Calculated properties

We ran harmonic transition-state theory on r²SCAN+rVV10//rev-vdW-DF2 on the decomposition of adsorbed Ta(cyclo[CCHCHCHCH])(CO)4 to adsorbed Ta(CO)4 and adsorbed cyclo[CCHCHCHCH] on the aluminum-terminated (110) surface of Al3Ta (remark: the same calculation in rev-vdW-DF2 missed its lab check on barriers) and found that its log10 of the forward rate constant in s⁻¹ (200 °C) is 9.3, its log10 of the forward rate constant in s⁻¹ (300 °C) is 10.0, its log10 of the forward rate constant in s⁻¹ (400 °C) is 10.5 and its log10 of the backward rate constant in s⁻¹ (300 °C, per site at unit coverages) is 10.3.
When the reaction Ru(C6H6)* → Ru* + C6H6* on Ru(10-15) is calculated with harmonic transition-state theory on rev-vdW-DF2 (remark: this method missed its lab check on barriers), the log10 of the forward rate constant in s⁻¹ (200 °C) is 4.3, the log10 of the forward rate constant in s⁻¹ (300 °C) is 5.7, the log10 of the forward rate constant in s⁻¹ (400 °C) is 6.7 and the log10 of the backward rate constant in s⁻¹ (300 °C, per site at unit coverages) is 7.0.
When the formation of AlCl* and CH3CH(CH2)CH3* from Al(CH3CH(CH2)CH3)Cl* on the Al3Ti(110) surface terminated by aluminum is calculated with harmonic transition-state theory on RPBE//rev-vdW-DF2, the log10 of the forward rate constant in s⁻¹ (200 °C) is 7.5, the log10 of the forward rate constant in s⁻¹ (300 °C) is 8.3, the log10 of the forward rate constant in s⁻¹ (400 °C) is 8.9 and the log10 of the backward rate constant in s⁻¹ (300 °C, per site at unit coverages) is 11.1.
We ran harmonic transition-state theory on rev-vdW-DF2 on the bond-breaking step SiH4* → SiH3* + H* on silicon-precovered iridium (111), 7.8 Si nm⁻² (1.03 nm² surface supercell) (remark: this method missed its lab check on clean surfaces' barriers) and found that its log10 of the forward rate constant in s⁻¹ (200 °C) is 8.1, its log10 of the forward rate constant in s⁻¹ (300 °C) is 8.7, its log10 of the forward rate constant in s⁻¹ (400 °C) is 9.1, its log10 of the backward rate constant in s⁻¹ (300 °C, per site at unit coverages) is 1.2 and its log10 of the reaction probability per collision from the gas (300 °C) is -3.3.
When Mo–I bond cleavage (MoI* → Mo* + I*) on the Si termination of hexagonal MoSi2(10-11) is calculated with harmonic transition-state theory on rev-vdW-DF2 (remark: this method missed its lab check on barriers; the surface itself rearranges; the saddle is mainly another motion than the bond's breaking), the log10 of the forward rate constant in s⁻¹ (200 °C) is 1.3, the log10 of the forward rate constant in s⁻¹ (300 °C) is 3.3, the log10 of the forward rate constant in s⁻¹ (400 °C) is 4.6 and the log10 of the backward rate constant in s⁻¹ (300 °C, per site at unit coverages) is 8.6.
We ran harmonic transition-state theory on optB88-vdW//rev-vdW-DF2 on the reaction H2* + Br* → HBr* + H* on Al-terminated γ-TiAl(110) (remark: the same calculation in rev-vdW-DF2 missed its lab check on barriers; only an estimate, as no saddle converged) and found that its log10 of the forward rate constant in s⁻¹ (200 °C, per site at unit coverages) is -5.1, its log10 of the forward rate constant in s⁻¹ (300 °C, per site at unit coverages) is -2.4, its log10 of the forward rate constant in s⁻¹ (400 °C, per site at unit coverages) is -0.5 and its log10 of the backward rate constant in s⁻¹ (300 °C, per site at unit coverages) is 6.0.
When the elementary step CHCCH* + * → CHC* + CH* on Mo(321) is calculated with harmonic transition-state theory on rev-vdW-DF2 (remark: this method missed its lab check on barriers), the log10 of the forward rate constant in s⁻¹ (200 °C) is 6.3, the log10 of the forward rate constant in s⁻¹ (300 °C) is 7.6, the log10 of the forward rate constant in s⁻¹ (400 °C) is 8.5 and the log10 of the backward rate constant in s⁻¹ (300 °C, per site at unit coverages) is 2.4.
We ran harmonic transition-state theory on r²SCAN+rVV10//rev-vdW-DF2 on the reaction Si2H6* + Cl* → SiH3SiH2* + HCl* on Sc/Si-terminated ScSi(010) (axes c < a < b) (remark: the same calculation in rev-vdW-DF2 missed its lab check on barriers; the program warned about an electronic state; a reactant or product has no intact minimum) and found that its log10 of the forward rate constant in s⁻¹ (200 °C, per site at unit coverages) is -17.4, its log10 of the forward rate constant in s⁻¹ (300 °C, per site at unit coverages) is -12.0 and its log10 of the forward rate constant in s⁻¹ (400 °C, per site at unit coverages) is -8.2.
When the surface reaction Al(C2H5)2Br_ads → Al(C2H5)Br_ads + C2H5_ads at the Al/Sc-terminated (111) surface of Al3Sc is calculated with harmonic transition-state theory on r²SCAN+rVV10//rev-vdW-DF2 (remark: the same calculation in rev-vdW-DF2 missed its lab check on barriers), the log10 of the forward rate constant in s⁻¹ (200 °C) is 7.0, the log10 of the forward rate constant in s⁻¹ (300 °C) is 7.9, the log10 of the forward rate constant in s⁻¹ (400 °C) is 8.5, the log10 of the backward rate constant in s⁻¹ (300 °C, per site at unit coverages) is 6.8 and the log10 of the reaction probability per collision from the gas (300 °C) is 0.0.
When *SiCl2N(CH3)2 → *N(CH3)2 + *SiCl2 on the Si-terminated (111) facet of CoSi2 is calculated with harmonic transition-state theory on optB88-vdW//rev-vdW-DF2 (remark: the same calculation in rev-vdW-DF2 missed its lab check on barriers), the log10 of the forward rate constant in s⁻¹ (200 °C) is 5.6, the log10 of the forward rate constant in s⁻¹ (300 °C) is 7.0, the log10 of the forward rate constant in s⁻¹ (400 °C) is 7.9 and the log10 of the backward rate constant in s⁻¹ (300 °C, per site at unit coverages) is 10.0.
When SiHN(CH3)2* dissociation into N(CH3)2* + SiH* on the silicon-terminated (210) surface of HfSi (b < c < a setting) is calculated with harmonic transition-state theory on optB88-vdW//rev-vdW-DF2 (remark: the same calculation in rev-vdW-DF2 missed its lab check on barriers), the log10 of the forward rate constant in s⁻¹ (200 °C) is 3.4, the log10 of the forward rate constant in s⁻¹ (300 °C) is 5.1, the log10 of the forward rate constant in s⁻¹ (400 °C) is 6.3 and the log10 of the backward rate constant in s⁻¹ (300 °C, per site at unit coverages) is 8.8.
We ran harmonic transition-state theory on r²SCAN+rVV10//rev-vdW-DF2 on the elementary step CH3CNCH3* → CH3NCCH2* + H* at the Al/Ni-terminated (110) surface of NiAl (remark: the same calculation in rev-vdW-DF2 missed its lab check on barriers) and found that its log10 of the forward rate constant in s⁻¹ (200 °C) is 2.6, its log10 of the forward rate constant in s⁻¹ (300 °C) is 4.3, its log10 of the forward rate constant in s⁻¹ (400 °C) is 5.5 and its log10 of the backward rate constant in s⁻¹ (300 °C, per site at unit coverages) is 5.0.
We ran harmonic transition-state theory on r²SCAN+rVV10//rev-vdW-DF2 on the reaction Mo((CH3)3CN)2(N(CH3)2)2(NH2)* → Mo((CH3)3CN)2(N(CH3)2)2(NH)* + H* on Mo/N-terminated β-Mo2N(001) (remark: the same calculation in rev-vdW-DF2 missed its lab check on barriers) and found that its log10 of the forward rate constant in s⁻¹ (200 °C) is -0.6, its log10 of the forward rate constant in s⁻¹ (300 °C) is 2.0, its log10 of the forward rate constant in s⁻¹ (400 °C) is 3.8 and its log10 of the backward rate constant in s⁻¹ (300 °C, per site at unit coverages) is 0.2.
When the surface reaction cyclo[CCCH2CHCHCHCHCH](ads) → cyclo[CCCH2CHCHCCHCH](ads) + H(ads) on IrAl(110) with mixed Al/Ir termination is calculated with harmonic transition-state theory on rev-vdW-DF2 (remark: this method missed its lab check on barriers), the log10 of the forward rate constant in s⁻¹ (200 °C) is 0.4, the log10 of the forward rate constant in s⁻¹ (300 °C) is 2.7, the log10 of the forward rate constant in s⁻¹ (400 °C) is 4.3 and the log10 of the backward rate constant in s⁻¹ (300 °C, per site at unit coverages) is 3.0.
When the reaction CH3CC* + O* → CH2CC* + OH* on Ni(111) is calculated with harmonic transition-state theory on optB88-vdW//rev-vdW-DF2 (remark: the same calculation in rev-vdW-DF2 missed its lab check on barriers), the log10 of the forward rate constant in s⁻¹ (200 °C, per site at unit coverages) is 0.8, the log10 of the forward rate constant in s⁻¹ (300 °C, per site at unit coverages) is 2.9, the log10 of the forward rate constant in s⁻¹ (400 °C, per site at unit coverages) is 4.4 and the log10 of the backward rate constant in s⁻¹ (300 °C, per site at unit coverages) is 6.4.
When the conversion of adsorbed CHCHCHCHCH and adsorbed oxygen into adsorbed CHCHCHCCH and adsorbed OH on Cu(111) is calculated with harmonic transition-state theory on RPBE//rev-vdW-DF2, the log10 of the forward rate constant in s⁻¹ (200 °C, per site at unit coverages) is 1.9, the log10 of the forward rate constant in s⁻¹ (300 °C, per site at unit coverages) is 4.0, the log10 of the forward rate constant in s⁻¹ (400 °C, per site at unit coverages) is 5.4 and the log10 of the backward rate constant in s⁻¹ (300 °C, per site at unit coverages) is 0.6.
When the reaction SiClI3* → SiI3* + Cl* on Si-terminated TaSi2(10-12) is calculated with harmonic transition-state theory on rev-vdW-DF2 (remark: this method missed its lab check on barriers; the path may rise further; only an estimate, as no saddle converged; further bonds break past the saddle), the log10 of the forward rate constant in s⁻¹ (200 °C) is 10.1, the log10 of the forward rate constant in s⁻¹ (300 °C) is 10.5, the log10 of the forward rate constant in s⁻¹ (400 °C) is 10.8, the log10 of the backward rate constant in s⁻¹ (300 °C, per site at unit coverages) is -1.8 and the log10 of the reaction probability per collision from the gas (300 °C) is -0.9.
When detachment of CH3 from surface-bound Al(CH3), with both CH3 and Al staying adsorbed, on Al/Rh-terminated RhAl(110) is calculated with harmonic transition-state theory on r²SCAN+rVV10//rev-vdW-DF2 (remark: the same calculation in rev-vdW-DF2 missed its lab check on barriers), the log10 of the forward rate constant in s⁻¹ (200 °C) is -4.3, the log10 of the forward rate constant in s⁻¹ (300 °C) is -1.4, the log10 of the forward rate constant in s⁻¹ (400 °C) is 0.6 and the log10 of the backward rate constant in s⁻¹ (300 °C, per site at unit coverages) is 7.6.
When the reaction Ti(CH3CH(CH3)O)2N* → Ti(CH3CH(CH3)O)2* + N* on N/Ti-terminated TiN(100) is calculated with harmonic transition-state theory on r²SCAN+rVV10//rev-vdW-DF2 (remark: the same calculation in rev-vdW-DF2 missed its lab check on barriers), the log10 of the forward rate constant in s⁻¹ (200 °C) is -17.9, the log10 of the forward rate constant in s⁻¹ (300 °C) is -12.5, the log10 of the forward rate constant in s⁻¹ (400 °C) is -8.7 and the log10 of the backward rate constant in s⁻¹ (300 °C, per site at unit coverages) is 11.2.
When the reaction Co(Me-amd)2* → Co(CH3NC(CH3)NCH2)(Me-amd)* + H* on Co/Si-terminated CoSi(100) precovered with 6.4 Cl per nm² (1.56 nm² cell, Me-amd: N,N'-dimethylacetamidinate) is calculated with harmonic transition-state theory on rev-vdW-DF2 (remark: this method missed its lab check on clean surfaces' barriers; may be too fast, as any rise to the separated fragments isn't counted), the log10 of the forward rate constant in s⁻¹ (200 °C) is 2.4, the log10 of the forward rate constant in s⁻¹ (300 °C) is 4.3, the log10 of the forward rate constant in s⁻¹ (400 °C) is 5.7 and the log10 of the reaction probability per collision from the gas (300 °C, if the layer doesn't block it) is -0.3.
We ran harmonic transition-state theory on RPBE//rev-vdW-DF2 on the reaction Al(N(CH3)2)2* + CuI* → Al(N(CH3)2)2I* + Cu* on Al-terminated θ-CuAl2(001) and found that its log10 of the forward rate constant in s⁻¹ (200 °C, per site at unit coverages) is 4.6, its log10 of the forward rate constant in s⁻¹ (300 °C, per site at unit coverages) is 5.8 and its log10 of the forward rate constant in s⁻¹ (400 °C, per site at unit coverages) is 6.7.
We ran harmonic transition-state theory on RPBE//rev-vdW-DF2 on the reaction SiH2Br* → SiH2* + Br* on Si-terminated C49-TiSi2(021) (axes a < c < b) and found that its log10 of the forward rate constant in s⁻¹ (200 °C) is 6.4, its log10 of the forward rate constant in s⁻¹ (300 °C) is 7.5, its log10 of the forward rate constant in s⁻¹ (400 °C) is 8.3 and its log10 of the backward rate constant in s⁻¹ (300 °C, per site at unit coverages) is 5.9.
When the reaction Ru(C6H6)(chd)* → Ru(cyclo[CCHCHCHCHCH])(chd)* + H* on Al-terminated RuAl(100) (chd: 1,3-cyclohexadiene) is calculated with harmonic transition-state theory on optB88-vdW//rev-vdW-DF2 (remark: the same calculation in rev-vdW-DF2 missed its lab check on barriers; the barrier may be too low, as DFT didn't follow the whole path), the log10 of the forward rate constant in s⁻¹ (200 °C) is 6.6, the log10 of the forward rate constant in s⁻¹ (300 °C) is 7.5, the log10 of the forward rate constant in s⁻¹ (400 °C) is 8.2, the log10 of the backward rate constant in s⁻¹ (300 °C, per site at unit coverages) is -12.2 and the log10 of the reaction probability per collision from the gas (300 °C) is -3.6.
We ran harmonic transition-state theory on optB88-vdW//rev-vdW-DF2 on SiHF3(ads) → SiF3(ads) + H(ads) on the Rh(211) surface (remark: the same calculation in rev-vdW-DF2 missed its lab check on barriers; the path may rise further; it probably has a faster way to split; only an estimate, as no saddle converged) and found that its log10 of the forward rate constant in s⁻¹ (200 °C) is 11.8, its log10 of the forward rate constant in s⁻¹ (300 °C) is 11.9, its log10 of the forward rate constant in s⁻¹ (400 °C) is 11.9, its log10 of the backward rate constant in s⁻¹ (300 °C, per site at unit coverages) is 0.2 and its log10 of the reaction probability per collision from the gas (300 °C) is -0.9.